Calculated properties

* NbWCrMn in F-43m, neutral W vacancy, calculated in a cell of 32 atoms: WC D(E) averaged from about 0.4 eV below to about 0.4 eV above EF 0.781 states/eV per atom, spin polarization around the Fermi energy -8.89 %, total magnetic moment per cell 2.584 μ_B, largest single-site spin moment (m_max) 0.271 μ_B
* Sn4BiTe5 in R-3m, neutral Sn vacancy (site 1 of 2), 30-atom cell: r²SCAN D(E) averaged from about 0.4 eV below to about 0.4 eV above EF 0.289 states/eV per atom
* La2Pt4Ga3Al in P-4m2, neutral Pt vacancy (site 2 of 3), 30-atom cell: HSE D(E) averaged from about 0.4 eV below to about 0.4 eV above EF 0.517 states/eV per atom
* 2H-NbSe2 in P63/mmc, Pd substituting for Nb, 1 in 8: rVV10 (remark: doubtful: the cell isn't fully relaxed) D(E) averaged from about 0.4 eV below to about 0.4 eV above EF 0.540 states/eV per atom
* Hf6GeAs2 in P31m: mBEEF D(E) averaged from about 0.4 eV below to about 0.4 eV above EF 0.447 states/eV per atom
* Sr6Zn5Al in Cmmm: BEEF-vdW D(E) averaged from about 0.4 eV below to about 0.4 eV above EF 0.711 states/eV per atom
* LaTa6Sn6 in P6/mmm: r²SCAN+SOC D(E) averaged from about 0.4 eV below to about 0.4 eV above EF 0.337 states/eV per atom
* CsRbNbCl4Br2 in I-4m2: GGA-PBEsol D(E) averaged from about 0.4 eV below to about 0.4 eV above EF 0.785 states/eV per atom, G_VRH 6.85 GPa, Hill-averaged Young's modulus 17.42 GPa, ω_max(Γ) of the simulation cell 314.6 cm-1, E_mix (ref. Rb2NbCl4Br2 and Cs2NbCl4Br2, both I4/mmm) 1.672 meV/atom, ν (Hill average) 0.272